Computed values

Q: What does r2SCAN give for Cu₁₂Ga₃Ge (space group #123)?
A: The ΔHf is -0.1 eV per atom.

Q: What does r2SCAN give for MgMnSc₂ (space group #123)?
A: The bulk resistivity times mean free path along the axis where the product is largest is 15.5 ×10⁻¹⁶ Ω m² and the charge-current spin polarization Pj is 58 %.

Q: What does r2SCAN give for In₃IrSr (space group #62)?
A: The ΔHf is -0.5 eV per atom.

Q: What does r2SCAN give for 6H-perovskite Ba₃GdO₉Ru₂?
A: The mean Gd spin magnetic moment including the spin polarization it induces is 6.95 μ_B and the mean Ru spin magnetic moment including the spin polarization it induces is 2.43 μ_B.

Q: What does r2SCAN give for AgCa₆RhSr₂ (space group #225)?
A: The density of states at the Fermi energy is 0.53 per eV per atom.

Q: What does r2SCAN give for NScTi₂Zn (space group #123)?
A: The bulk resistivity times mean free path along the axis where the product is largest is 31.6 ×10⁻¹⁶ Ω m².

Task: estimate the r²SCAN+rVV10 result for C₁₀H₁₀N₄O₄S₂ (space group #14).
Answer: cell volume per atom 10 Å3/atom

Task: estimate the r2SCAN result for Mo₃Nb₂Ta (space group #123).
Answer: 450 nm reflectance 55 %, 550 nm reflectance 52 %, 633 nm reflectance 56 % and 650 nm reflectance 58 %